Calculated properties

Calculations on a (010)-oriented surface of TiNbMoCo in Imm2, No. 44 (slab thickness = 8.5 Å) with PET-OMat-S (machine-learned potential) yield a γ$_{surf}$ of 2.0 J/m².
With PET-OMat-S (machine-learned potential), we obtain for the (010) surface of Ni2CuAl4 in Amm2 (6.9 Å film) a γ$_{surf}$ of 1.8 J/m².
Calculations on a (100)-oriented surface of SrIr$_2$In$_2$ in P4/nmm, No. 129 (slab thickness = 9.0 Å) with PET-MAD-S 1.6 (machine-learned potential) yield a γ$_{surf}$ of 0.8 J/m².
With HSE06 hybrid DFT, we obtain for the (10-11) surface of BaGa3 in P63/mmc (7.3 Å film) (remark: doubtful: it includes the strain energy of another functional's geometry) a γ$_{surf}$ of 0.5 J/m².
Calculations on the (010) surface of AgCu5 in Cmmm (5.5 Å film) with r²SCAN+SOC (remark: doubtful: it includes the strain energy of another functional's geometry) yield a γ$_{surf}$ of 1.8 J/m².
Calculations on a (11-20)-oriented surface of BaMgPdAl in R3m, No. 160 (slab thickness = 4.5 Å) with HSE06 hybrid DFT (remark: doubtful: it includes the strain energy of another functional's geometry) yield a γ$_{surf}$ of 0.7 J/m².
With PET-OMAD-S (machine-learned potential), we obtain for the (100) surface of KAuSe in Cmcm (9.7 Å film) a γ$_{surf}$ of 0.2 J/m².
With SevenNet-l3i5 (machine-learned potential), we obtain for a (010)-oriented surface of CsHgFCl$_2$ in P2$_1$/m, No. 11 (slab thickness = 9.0 Å) (remark: doubtful: the cells may differ in a second way, such as a distortion that only some of them made, so their differences needn't come from the stated change) a γ$_{surf}$ of 0.1 J/m².
Calculations on a (110)-oriented surface of MoCo$_2$Al in P4/mmm, No. 123 (slab thickness = 9.5 Å) with PET-OMat-S (machine-learned potential) yield a γ$_{surf}$ of 2.6 J/m².
Calculations on a (10-10)-oriented surface of Pt$_2$Ag in P-3m1, No. 164 (slab thickness = 11.9 Å) with EAM (force field) yield a γ$_{surf}$ of 2.0 J/m².
With MACE-MPA-0 (machine-learned potential), we obtain for the (100) surface of MgZrAg in P4/nmm (11.5 Å film) a γ$_{surf}$ of 1.2 J/m².
With DFT-LDA, we obtain for a (010)-oriented surface of YAsS in Pnma, No. 62 (slab thickness = 7.5 Å) (remark: doubtful: it includes the strain energy of another functional's geometry) a γ$_{surf}$ of 1.2 J/m².
With DFT (PBEsol), we obtain for the (001) surface of YCo2In in Pmma (14.1 Å film) a γ$_{surf}$ of 0.9 J/m².
Calculations on a (110)-oriented surface of SnGe$_2$Se$_2$Te in Cmc2$_1$, No. 36 (slab thickness = 11.4 Å) with PET-OMat-S (machine-learned potential) yield a γ$_{surf}$ of 0.1 J/m².
Calculations on a (110)-oriented surface of Sc$_2$Zr$_2$Ag in I4/mmm, No. 139 (slab thickness = 9.0 Å) with HSE06 hybrid DFT (remark: doubtful: it includes the strain energy of another functional's geometry) yield a γ$_{surf}$ of 1.2 J/m².
With r²SCAN+SOC, we obtain for a (001)-oriented surface of michenerite (PdBiTe) (slab thickness = 6.6 Å) (remark: doubtful: it includes the strain energy of another functional's geometry) a γ$_{surf}$ of 0.4 J/m².
Calculations on a (10-10)-oriented surface of TiCrAs in P-62m, No. 189 (slab thickness = 17.0 Å) with r2SCAN meta-GGA (remark: doubtful) yield a γ$_{surf}$ of 1.6 J/m².
Calculations on a (11-20)-oriented surface of RbGaSbH in P3m1, No. 156 (slab thickness = 4.4 Å) with r²SCAN+D4 (remark: doubtful: it includes the strain energy of another functional's geometry) yield a γ$_{surf}$ of 0.4 J/m².
With SG4, we obtain for a (100)-oriented surface of Au$_2$Zn$_2$In in P4/mbm, No. 127 (slab thickness = 7.8 Å) (remark: doubtful: it includes the strain energy of another functional's geometry) a γ$_{surf}$ of 0.9 J/m².
With r2SCAN meta-GGA, we obtain for a (100)-oriented surface of AgCd$_2$GaSe$_4$ in I-42m, No. 121 (slab thickness = 15.0 Å) a γ$_{surf}$ of 0.6 J/m².
Calculations on the (110) surface of VAu3 in P4/nmm (11.0 Å film) with PET-OMat-S (machine-learned potential) yield a γ$_{surf}$ of 1.1 J/m².
Calculations on a (001)-oriented surface of Ru$_5$PdGa$_6$ in Immm, No. 71 (slab thickness = 19.1 Å) with HSE12s (remark: doubtful: it includes the strain energy of another functional's geometry) yield a γ$_{surf}$ of 2.1 J/m².
With DFT-LDA, we obtain for a (10-10)-oriented surface of Ag$_5$Cu$_4$ in P31m, No. 157 (slab thickness = 12.4 Å) (remark: doubtful: it includes the strain energy of another functional's geometry) a γ$_{surf}$ of 1.4 J/m².
Calculations on the (11-20) surface of NiAgBi2 in P-3m1 (12.9 Å film) with OFR2 (remark: doubtful: it includes the strain energy of another functional's geometry) yield a γ$_{surf}$ of 0.7 J/m².